Calculated properties

compound & symmetry & system & functional & electronic density of states near the Fermi level (within about 0.4 eV) [states/eV per atom] \\
\hline
ZrTiSi & P4/nmm, no. 129 & neutral Zr$_\text{Ti}$, 24-atom host supercell & DFT (r2SCAN) & 0.761 \\